Simulation summary

compound & symmetry & system & theory & remark & result & expt. \\
\hline
GaGe$_{14}$Sb & F$\bar{4}$3m & - & DFT-r2SCAN & - & volume per atom 23.6 Å³/atom & - \\
Y$_2$MoN$_4$ & P2$_1$ & - & DFT-r2SCAN & - & volume per atom 15.2 Å³/atom & - \\
Li$_7$Mn$_9$Rh$_7$O$_{32}$ & R3m & - & DFT-HSE06 & - & heat of formation -1.60 eV per atom & - \\
Cu2ZnGe2 & P63/mmc & - & DFT-r2SCAN & - & volume per atom 15.6 Å³/atom & - \\
Sr2Y2Se5 & Pnma & - & DFT-r2SCAN & - & heat of formation -2.27 eV per atom & - \\
CdZnSb$_2$ & P2$_1$/m & - & DFT-r2SCAN & - & heat of formation -0.04 eV per atom & - \\
FeIn$_2$AlO$_6$ & Ibca & - & r2SCAN+U & - & volume per atom 11.3 Å³/atom & - \\
In$_2$RuMoSe$_6$ & R$\bar{3}$m & - & r2SCAN+rVV10 & the magnetic order is undecided & total magnetic moment per atom 0.20 μB/atom & - \\
GaHfSbO6 & P-31c & - & r2SCAN+rVV10 & - & heat of formation -2.23 eV per atom & - \\
CoO & Ama2 & - & r2SCAN+U & - & density 6.43 g/cc; energy relative to competing phases 148 meV/atom & CoO (Fm-3m): density 6.438 g/cm³ (298 K) \\
Th$_5$CdAs$_2$Se$_2$ & R$\bar{3}$m & - & r2SCAN+rVV10 & - & shear modulus G 35 GPa; modulus of elasticity 93 GPa & - \\
Sn3Se5 & P21/m & - & r2SCAN+rVV10 & - & total magnetic moment per atom 0.00 μB/atom & - \\
Mg3NTe2 & P4/nmm & - & r2SCAN+rVV10 & - & energy relative to competing phases 69 meV/atom & - \\
V2PtSnSb2 & Cmcm & double counting: fixed, bands: pbesol, kelvin: 600 & PBEsol+DMFT at 600 K with a fixed double counting, paramagnetic & - & DMFT spectral gap in the paramagnetic state 0.0 eV; largest screened local moment along one axis from paramagnetic DMFT 2.01 Bohr magnetons; maximum instantaneous local moment along a single axis (DMFT) 2.65 Bohr magnetons & - \\
Ca3LaSb3 & R3c & (02-21) surface & r2SCAN+rVV10 & - & specific surface energy 0.84 J m⁻² & - \\
HgGa2S2 & Pbca & - & r2SCAN+rVV10 & - & density 5.64 g/cc; energy relative to competing phases 98 meV/atom; crystal binding energy relative to isolated atoms 3.11 eV per atom & - \\